Calculated properties

CaIrInGa2Al (Pmma) was studied in HSE06 hybrid DFT, where its density of states within about 0.4 eV of the Fermi level equals 0.223 states/eV per atom.
Within DFT-LDA, ZrSe (P63/mmc) is found to have a density of states within about 0.4 eV of the Fermi level of 0.396 states/eV per atom.
Within HSE12s, Ti3TaS2Te5Se (Pm) is found to have a density of states within about 0.4 eV of the Fermi level of 0.384 states/eV per atom.
A neutral Hf vacancy in Hf3Zr3PdSb2 (P31m) (27-atom cell) was studied in OFR2, where its density of states within about 0.4 eV of the Fermi level equals 0.776 states/eV per atom.
Within HSEsol, neutral In on the Ga site (InGa) in In3GaP2Sb2 (R3m) (supercell of 32 atoms) is found to have a density of states within about 0.4 eV of the Fermi level of 0.027 states/eV per atom.
Neutral Sc on the Pt site (ScPt) in Sc4IrPt2Zn (R-3m) (supercell of 32 atoms) was studied in r2SCAN+SOC, where its density of states within about 0.4 eV of the Fermi level equals 0.590 states/eV per atom.
Within r2SCAN meta-GGA, Ba2Pd2LiAgZn2 (Pm) is found to have a density of states within about 0.4 eV of the Fermi level of 0.448 states/eV per atom and an energy of mixing from BaPdAgZn and BaPdLiZn in the R3m structure of -6.668 meV/atom.
Within HSE06 hybrid DFT, Al8Ge (I4/mmm) (remark: doubtful) is found to have a density of states within about 0.4 eV of the Fermi level of 0.332 states/eV per atom.